First-principles data

* V_O + 2 H near the a-La<sub>2</sub>O<sub>3</sub>/a-SiO<sub>2</sub> interface, in the amorphous SiO<sub>2</sub>, 6.0 Å away from interface 1: HSE06 (remark: one site in one model; a metastable level; the passivant doesn't stay bonded at the defect; the defect moves or rebonds away from this site; its rebonding leaves an atom further out short of a bond; an unsure charge correction; this method missed its lab check) (+3/+2) charge transition level above the VBM of amorphous La<sub>2</sub>O<sub>3</sub> 0.78 eV